Calculated properties

Within PBEsol on HSE06 geometries, Ag on Zn's site next to In on Zn's site in wurtzite ZnO (space group P63mc) (charge +1, spin 1/2, about C1 symmetry, nucleus: Zn with 4 O at 1.95 to 1.99 Å, 3.05 Å from the atom with the most spin) (remark: the isotropic part lacks core polarization) is found to have an isotropic part of the zinc-67 hyperfine coupling of -5.16 MHz and a b(⁶⁷Zn) (hyperfine convention A∥ = a + 2b) of 1.26 MHz.

Rhenium at the gallium position (Re_Ga) in indium gallium zinc oxide (space group No. 10) (Ga and Zn ordered in rows, charge +1, spin 3/2, about C1 symmetry, nucleus: Zn with 4 O at 1.95 to 1.98 Å, 3.52 Å from the atom with the most spin) was studied in HSE (remark: the isotropic part lacks core polarization), where its isotropic part of the zinc-67 hyperfine coupling equals 9.03 MHz and its b(⁶⁷Zn) (hyperfine convention A∥ = a + 2b) equals 0.50 MHz.